Computed values

DFT-HSE06 predicts that NbRhO₄ in I4₁md (remark: doubtful: it includes the strain energy of another functional's geometry) has a formation energy of -1.99 eV per atom. DFT (LDA) gives Ga₄YBN₆ in P3m1 (remark: doubtful: it includes the strain energy of another functional's geometry) a formation energy of -0.77 eV per atom. DFT-r2SCAN gives Sn₂TeMoS₈ in P3m1 (remark: doubtful: it includes the strain energy of another functional's geometry) a formation energy of -0.16 eV per atom. DFT-PBEsol predicts that Co₃Fe₂Mn in P4/mmm has a formation energy of -0.01 eV per atom. r2SCAN+SOC gives Li₃ClIBr in Cc a formation energy of -1.78 eV per atom. DFT-r2SCAN gives TlGaSrS₄ in P4/nbm a formation energy of -1.05 eV per atom. DFT (LDA) gives LaGaSe2 in P21/m (remark: doubtful: it includes the strain energy of another functional's geometry) a formation energy of -1.38 eV per atom. SG4 gives NbTa₂C₃ in Immm a formation energy of -0.68 eV per atom. DFT-r2SCAN gives Ti₂W₂GeSi₇ in P4mm a formation energy of -0.29 eV per atom. r2SCAN+D3(BJ) predicts that InSbSSe2 in P3m1 has a formation energy of -0.52 eV per atom. DFT-HSE06 gives GeO₂ in I4/m (remark: doubtful: it includes the strain energy of another functional's geometry) a formation energy of -1.64 eV per atom. Measurements on GeO2 (phase not stated) find a formation enthalpy of -537.5 kJ/mol, or -1.857 eV/atom (298 K). r2SCAN+rVV10 gives VSnTe₄ in P6̄m2 a formation energy of -0.14 eV per atom. RPA@r2SCAN predicts that Sn₂LaNaO₆ in R3 (remark: doubtful: it includes the strain energy of another functional's geometry) has a formation energy of -2.37 eV per atom. DFT-PBEsol predicts that MgBaF₄ in Cmc2₁ has a formation energy of -3.72 eV per atom. rVV10 predicts that LiH₃S₂ in C2/m has a formation energy of -0.52 eV per atom. DFT-PBEsol predicts that Zr3Ti2NbN6 in C2/m has a formation energy of -1.75 eV per atom.